DFT results

crystal & symmetry & system & functional & remark & result \\
\hline
α-quartz SiO2 & P3_221, #154 & pair made of a vacant oxygen site and a hydrogen interstitial defect, charge -1, C1 symmetry, local vibrational mode: the 2nd highest of 2, in a phonon gap & r²SCAN & its lab check passed, but had no case like this & ¹⁶O → ¹⁸O isotope shift of the harmonic frequency for a nearby O atom -19.7 cm⁻¹ \\
diamond cubic Si & - & pair made of a selenium substitutional and an oxygen interstitial defect, charge +2, Cs symmetry, local vibrational mode: the highest of 2, an asymmetric Si-O-Si stretch & r²SCAN & - & ν_harm(¹⁸O) − ν_harm(¹⁶O) for isotopic substitution of the defect O -50.6 cm⁻¹; ²⁸Si→³⁰Si isotope shift of the harmonic frequency for one Si atom 1.59 Å from the defect's O -5.2 cm⁻¹ \\
4H-SiC & P63mc & P on Si's site next to interstitial H, 4H polytype, charge 0, Cs symmetry, local vibrational mode: the 4th highest of 5, mostly of atoms other than the defect's H and P, in a phonon gap & r²SCAN & its lab check passed, but had no case like this & change in harmonic vibrational frequency when carbon-13 replaces one carbon-12 atom 1.84 Å from the defect's phosphorus -15.6 cm⁻¹ \\
ordered Hf0.5Zr0.5O2 & Pc, #7 & pair made of scandium on the hafnium site and a hydrogen interstitial defect, polar orthorhombic phase, Hf and Zr in alternate (001) planes, charge 0, C1 symmetry, local vibrational mode: the highest of 3, mainly a stretch of O-H & r²SCAN & - & change in harmonic wavenumber upon deuteration at the defect's H site -987.8 cm⁻¹; ratio of harmonic wavenumbers before and after replacing the H atom in the defect with deuterium 1.376; ¹⁶O → ¹⁸O isotope shift of the harmonic frequency for an O atom 0.97 Å from the defect H atom -11.2 cm⁻¹ \\
monoclinic HfO2 & P21/c & C on O's site next to interstitial H, charge -1, at a 4-fold site of O, C1 symmetry, local vibrational mode: the highest of 2, mainly a stretch of C-H & r²SCAN & - & change in harmonic wavenumber upon deuteration at the defect's H site -772.1 cm⁻¹; ratio of harmonic wavenumbers before and after replacing the H atom in the defect with deuterium 1.359; harmonic isotope shift ν(¹³C) − ν(¹²C) for substitution of the defect C atom -8.8 cm⁻¹ \\
diamond-cubic Ge & Fd-3m, #227 & pair made of a fluorine interstitial defect and a hydrogen interstitial defect, at the measured lattice, charge 0, C3v symmetry, local vibrational mode: the highest of 3, mainly a stretch of Ge-H & r²SCAN & the structure may be metastable in r2SCAN; rough, as the stretch pulls hard on its neighbours & change in harmonic wavenumber upon deuteration at the defect's H site -597.2 cm⁻¹; ratio of harmonic wavenumbers before and after replacing the H atom in the defect with deuterium 1.408 \\
hexagonal GaN & - & pair made of manganese on the gallium site and a hydrogen interstitial defect, charge +1, Cs symmetry, local vibrational mode: the 2nd highest of 4, a bend or wag of H across its bond to N & r²SCAN & may lie within the host's longitudinal optical band & harmonic ¹⁴N → ¹⁵N isotope shift for an N atom 1.02 Å from the defect H atom -5.6 cm⁻¹ \\
wurtzite AlN & - & pair made of hafnium on the aluminum site and a nitrogen self-interstitial, charge -2, Cs symmetry, local vibrational mode: the highest of 3 & r²SCAN & - & change in harmonic vibrational frequency on ¹⁵N labelling of the ¹⁴N atom of the defect -3.5 cm⁻¹; ¹⁴N → ¹⁵N isotope shift of the harmonic frequency for an N atom 2.28 Å from the defect N atom -27.0 cm⁻¹ \\
alpha-Al2O3 & R-3c & Ge on Al's site next to interstitial H, charge 0, C3 symmetry, local vibrational mode: the highest of 2, mainly a stretch of Ge-H & r²SCAN & - & change in harmonic wavenumber upon deuteration at the defect's H site -676.7 cm⁻¹; ratio of harmonic wavenumbers before and after replacing the H atom in the defect with deuterium 1.404 \\
cubic diamond (C) & - & pair made of a boron substitutional and a hydrogen interstitial defect, charge 0, C1 but nearly Cs symmetry, local vibrational mode: the 3rd highest of 3 & r²SCAN & - & isotopic shift Δν in the harmonic approximation (¹⁰B relative to ¹¹B at the B atom of the defect) 26.8 cm⁻¹ \\
β-Si3N4 & - & pair made of boron on the silicon site and carbon on the nitrogen site, charge +1, C1 symmetry, local vibrational mode: the 3rd highest of 3, in a phonon gap & r²SCAN & its lab check passed, but had no case like this & harmonic isotope shift ν(¹³C) − ν(¹²C) for substitution of the defect C atom -17.7 cm⁻¹; harmonic ¹⁴N → ¹⁵N isotope shift for an N atom 1.56 Å from the defect C atom -5.2 cm⁻¹ \\
bixbyite In2O3 & Ia-3, #206 & nitrogen interstitial defect, charge +2, C1 symmetry, local vibrational mode: the 3rd highest of 3, mostly of atoms other than the defect's N & r²SCAN & its lab check passed, but had no case like this & change in harmonic vibrational frequency on ¹⁵N labelling of the ¹⁴N atom of the defect -2.2 cm⁻¹ \\
zinc-blende SiGe & F-43m & interstitial F next to interstitial O, an ordered alloy, charge -1, Cs symmetry, local vibrational mode: the 4th highest of 7 found about its light atoms, mostly of atoms other than the defect's O and F & r²SCAN & the defect has a further local mode, which wasn't calculated & ²⁸Si→³⁰Si isotope shift of the harmonic frequency for one Si atom 1.63 Å from the defect's O -10.9 cm⁻¹ \\
monoclinic ZrO2 & P2_1/c, #14 & nitrogen interstitial defect, charge +2, C1 symmetry, local vibrational mode: the 2nd highest of 2, an asymmetric O-N-O stretch & r²SCAN & its lab check passed, but had no case like this & change in harmonic vibrational frequency on ¹⁵N labelling of the ¹⁴N atom of the defect -19.0 cm⁻¹ \\
InGaZnO4 & P2/m, #10 & pair made of aluminum on the gallium site and a hydrogen interstitial defect, Ga and Zn ordered in rows, charge +1, C1 but nearly Cs symmetry, local vibrational mode: the highest of 4, mainly a stretch of O-H & r²SCAN & - & change in harmonic wavenumber upon deuteration at the defect's H site -1004.0 cm⁻¹; ratio of harmonic wavenumbers before and after replacing the H atom in the defect with deuterium 1.377; ¹⁶O → ¹⁸O isotope shift of the harmonic frequency for an O atom 0.97 Å from the defect H atom -10.8 cm⁻¹ \\
β-Ga2O3 & C2/m & Be on Ga's site next to C on O's site, charge +3, at a 6-fold site of Ga and a 4-fold site of O, C1 but nearly Cs symmetry, local vibrational mode: the 3rd highest of 3, mainly a stretch of O-Be & r²SCAN & its lab check passed, but had no case like this & ¹⁶O → ¹⁸O isotope shift of the harmonic frequency for an O atom 1.56 Å from the defect Be atom -13.2 cm⁻¹ \\
zinc-blende GaAs & F-43m & As on Ga's site next to C on As's site, charge -1, C3v symmetry, local vibrational mode: the highest of 2, 2-fold degenerate & r²SCAN & the cell may be too small & harmonic isotope shift ν(¹³C) − ν(¹²C) for substitution of the defect C atom -19.7 cm⁻¹ \\
2H-WSe2 & P6_3/mmc, #194 & pair made of oxygen on the selenium site and a vacant tungsten site, 2H polytype, at the measured lattice, charge 0, Cs symmetry, local vibrational mode: the highest of 4 & r²SCAN & the ground state's spin is unsure & ν_harm(¹⁸O) − ν_harm(¹⁶O) for isotopic substitution of the defect O -32.1 cm⁻¹ \\